{"formula": "Mg-Sc-Ni compound MgSc2Ni", "sg": "P4/mmm", "case": "neutral Sc antisite on the Ni site, 32-atom host supercell", "xc": "HISS", "density of states within about 0.4 eV of the Fermi energy [states/eV per atom]": 0.516}
{"formula": "barium aluminum oxide (BaAl4O7)", "sg": "C2/c", "xc": "DSH", "calculated widest band gap in the vicinity of the Fermi level [eV]": 7.700, "calculated energy separation between the highest filled and lowest empty states [eV]": 7.700}
{"formula": "TiWCo4", "sg": "P-6m2", "case": "V substituting for Ti, 1 in 6", "xc": "SevenNet-0 (machine-learned potential)", "substitutional energy [eV]": 0.96}
{"formula": "TcP3", "sg": "Pnma", "case": "(010) surface, 4.6 Å film", "xc": "HISS", "calculated E_gap [eV]": 0.97}
{"formula": "Sr-Ga compound Sr2Ga3", "sg": "Cmcm", "case": "(001) slab, 8.6 Å slab", "xc": "r2SCAN", "average nearest-neighbor distance [angstrom]": 2.810, "vertical distance between the film's topmost and bottommost nuclei [angstrom]": 6.607, "separation of the closest pair of atoms [angstrom]": 2.438}
{"formula": "magnesium gold antimonide (MgAuSb)", "sg": "F-43m", "case": "(110) slab, 11.4 Å slab", "xc": "r2SCAN+D3(BJ)", "vacuum work function [eV]": 4.19}
{"formula": "Zr-Pd-Al compound Zr2PdAl3", "sg": "P63/mmc", "xc": "r2SCAN", "atomic volume [Å^3/atom]": 17.3}
{"formula": "gallium niobium oxide (GaNbO4)", "sg": "I41md", "case": "neutral missing Ga atom, relative to the pure elements, supercell of 36 atoms", "xc": "PBEsol", "ΔE_f [eV]": 8.88}